Simulation summary

## V6MnGa in Amm2, No. 38
r2SCAN meta-GGA results
mean Bader charge (V): 0.31 e
mean Bader charge (Mn): -0.80 e
mean Bader charge (Ga): -1.03 e

## CaSc3Ni8 in R3m
r2SCAN meta-GGA results
field gradient Vzz (Ca): -0.13 ×10²¹ V/m²
field gradient's asymmetry (Ca): 0.00
quadrupole coupling size (Ca): 0.126 MHz
highest NQR line (Ca): 0.027 MHz

## Ca4Rh3 in C2/c, No. 15
r2SCAN meta-GGA results
formation energy: -0.36 eV/atom

## CrMn6GaN2 in P4/mmm, No. 123
r2SCAN meta-GGA results
volume: 12.6 Å³/atom

## C20H12ClO2PS in P-1
r2SCAN+rVV10 shifted to the HSE06 gap results
refractive index at 589 nm (at 10° from a): 1.80
refractive index at 589 nm (nearly perpendicular to the ab plane): 1.97
refractive index at 589 nm (at 24° from b): 2.34

## Ta4VW3 in Pmmm
r2SCAN meta-GGA results
electrons per atom (filled shells, Ta 5d): 4.0
band centre from the Fermi level (filled shells, Ta 5d): -2.12 eV
electrons per atom (filled shells, V 3d): 3.8
band centre from the Fermi level (filled shells, V 3d): -1.56 eV
electrons per atom (filled shells, W 5d): 5.0
band centre from the Fermi level (filled shells, W 5d): -2.05 eV

## Bi3InTe6 in Cmc21, No. 36
r2SCAN+rVV10 results
mean Bader basin volume (Bi): 27.6 Å³
mean Bader basin volume (In): 24.9 Å³
mean Bader basin volume (Te): 40.7 Å³

## C14H19N3O3 in P-1, No. 2
r2SCAN+rVV10 results
mean Bader charge (C): 0.43 e
mean Bader charge (H): 0.09 e
mean Bader charge (O): -1.25 e
mean Bader charge (N): -1.28 e